First-principles data

| Formula | Symmetry | Case | Method | Remark | Result |
|---|---|---|---|---|---|
| Y₄PdAg₂Ga(101̄0) surface | R3̄m | d_slab = 5.8 Å | HISS | - | calculated band gap 0.00 eV |
| PtNi5Ga2 | I4/mmm | Co substituting for Pt, 1 in 4 | r²SCAN | - | a-axis length 5.091 Å; length of lattice vector c 7.220 Å; doped-site bond distance d_avg, averaged over the 12 nearest neighbours 2.500 Å; ΔV_atom/V_atom -1.445 % |
| TiPd₄ | I4/m | - | PBEsol | - | C33 249.3 GPa; C44 99.38 GPa; νH 0.352; longitudinal sound speed in the polycrystalline material 5.176 km s⁻¹; speed of sound (shear waves, polycrystal) 2.475 km s⁻¹; Debye temperature from elastic constants 339.2 K |
| BaLaZn2Si2 | P-3m1 | - | r²SCAN+SOC | - | cell volume per atom 24.6 Å³/atom |
| Sr₂Mn₃As₂O₂(100) surface | I4/mmm | d_slab = 5.8 Å | vdW-DF | doubtful: it includes the strain energy of another functional's geometry | specific surface energy 1.07 J/m2 |
| Pd₄AuZn₅(110) surface | P4/mmm | d_slab = 8.1 Å | HSE06 | - | vacuum work function 4.48 eV |
| K₃Mn₂O₈ | R3̄m | point defect Vac(O)⁰ (2-fold site), 26-atom supercell | BEEF-vdW | - | density of states within about 0.4 eV of the Fermi energy 0.461 states/eV per atom; spin polarization near the Fermi level 73.73 %; net spin magnetic moment per cell 4 Bohr magnetons; highest spin moment of any atom 1.991 Bohr magnetons |
| Si2GeSn | I212121 | neutral Si-on-Sn antisite, 32-atom cell | HSE03 | - | calculated largest eigenvalue gap in the neighborhood of the Fermi level 0.684 eV; calculated E_gap (HOMO-LUMO) 0.684 eV |
| Ni₅S₅O₃ | Cm | - | r²SCAN+rVV10 | - | density of states within about 0.4 eV of the Fermi energy 0.554 states/eV per atom |
| ZrPtZnIn(110) surface | F4̄3m | d_slab = 6.9 Å | HSE06 | - | vacuum work function 4.30 eV |
| Cr2Co | I4/mmm | - | r²SCAN | - | formation energy from the elements 0.36 eV atom⁻¹ |
| CrIr₅(101̄0) surface | P6̄2m | d_slab = 8.1 Å | HSE06 | - | density of states within about 0.2 eV of the Fermi energy 0.503 states/eV per atom; spin polarization near the Fermi level 32.90 %; highest spin moment of any atom 3.006 Bohr magnetons |
| In₄AlSb₅ | F222 | point defect Si(In) (site 2 of 2), substitution level 1/12 | r²SCAN+D4 | - | calculated largest eigenvalue gap in the neighborhood of the Fermi level 0.297 eV; calculated E_gap (HOMO-LUMO) 0.000 eV |
| Ti₁₀VSb₅ | C2 | point defect Va(Sb)⁰ (next to 10 Ti), 32-atom supercell | r²SCAN | - | average nearest-neighbor outward relaxation at the defect site -0.150 Å; max. displacement of host atoms 0.857 Å |
| Ti₄In(010) surface | Immm | d_slab = 7.8 Å | PBEsol | - | vacuum work function 3.85 eV |
| Hf₃TiS₃Se₅ | - | point defect N(Se) (site 1 of 5) in a sheet, substitution level 1/15 | r²SCAN | - | calculated largest eigenvalue gap in the neighborhood of the Fermi level 0.784 eV; calculated E_gap (HOMO-LUMO) 0.000 eV |